Computed values

formula	method	remark	frequency per pathway of exchange descent at the step edge at 25 °C [s⁻¹]	frequency per pathway of exchange descent at the step edge at 100 °C [s⁻¹]	frequency per pathway of exchange descent at the step edge at 250 °C [s⁻¹]	frequency per pathway of exchange descent at the step edge at 400 °C [s⁻¹]
a single Rh adatom at a close-packed step of Cu(100)	transition-state theory on PBEsol with r²SCAN+rVV10's prefactor	the same calculation in r2SCAN+rVV10 missed its lab check on barriers; the adatom is metastable, as it's lower once it enters or rearranges the surface; the prefactor is assumed, and may be tenfold off	7600	430000	4.3e+07	5.4e+08